| formula | symmetry | case | functional | remark | isotropic hyperfine constant a_iso of ¹³⁹La [MHz] | lanthanum-139 axial hyperfine parameter b (with A∥ = a + 2b) [MHz] |
|---|---|---|---|---|---|---|
| hexagonal lanthana | P-3m1 | Zr-O pair (Zr_La–O_i), charge 0, spin 1/2, about Cs symmetry, nucleus: La with 7 O at 2.33 to 2.91 Å, 5.29 Å from the atom with the most spin | PBEsol on HSE06 geometries | this charge is never the stable one; the isotropic part lacks core polarization | -4.79 | 0.32 |